Calculated properties

Ta2TiGe in Cmcm | DFT-PBEsol | lowest optical phonon frequency at Γ (imaginary shown as negative): 25.96 1/cm
SnPb5Se5Te in P3m1 | PET-MAD-S 1.6 (machine-learned potential) | lowest optical phonon frequency at Γ (imaginary shown as negative): 17.05 1/cm
ScPtNS in No. 123 | PET-OMat-S (machine-learned potential) | lowest optical phonon frequency at Γ (imaginary shown as negative): -109.8 1/cm
ordered AlP0.5As0.5 in No. 115, lattice fixed to that of Ga2PAs | CHGNet 0.3.0 (machine-learned potential) | lowest optical phonon frequency at Γ (imaginary shown as negative): 27.07 1/cm
C3H5N3O4 in No. 9 | r2SCAN+D3(BJ) | lowest optical phonon frequency at Γ (imaginary shown as negative): 58.50 1/cm
ScBN2 in R3m | DFT-PBEsol | lowest optical phonon frequency at Γ (imaginary shown as negative): 165.0 1/cm
alpha-As | rVV10 | lowest optical phonon frequency at Γ (imaginary shown as negative): 180.0 1/cm
Sc4ZrSe in No. 15 | MACE-MPA-0 (machine-learned potential) | lowest optical phonon frequency at Γ (imaginary shown as negative): -47.44 1/cm
Hf3Zr2RuN6 in No. 156 | PET-OMAD-S (machine-learned potential) | lowest optical phonon frequency at Γ (imaginary shown as negative): -139.9 1/cm
Fe5Ni3 in Cmmm | MACE-MPA-0 (machine-learned potential) | lowest optical phonon frequency at Γ (imaginary shown as negative): 120.9 1/cm
Ta3MoSi2 in No. 42 | PET-MAD-S 1.6 (machine-learned potential) | lowest optical phonon frequency at Γ (imaginary shown as negative): 115.1 1/cm
CaYLi2Sn2 in No. 164 | PET-MAD-S 1.6 (machine-learned potential) | lowest optical phonon frequency at Γ (imaginary shown as negative): 78.65 1/cm
MnRhCoGe in No. 216 | DFT-PBEsol | lowest optical phonon frequency at Γ (imaginary shown as negative): 205.3 1/cm
CsNa2AgO2 in No. 139 | MACE-MPA-0 (machine-learned potential) | lowest optical phonon frequency at Γ (imaginary shown as negative): 25.16 1/cm
YZr2Co2 in No. 139 | MACE-MPA-0 (machine-learned potential) | lowest optical phonon frequency at Γ (imaginary shown as negative): 78.48 1/cm
CrMoO6 in No. 123 | SevenNet-l3i5 (machine-learned potential) | lowest optical phonon frequency at Γ (imaginary shown as negative): -435.4 1/cm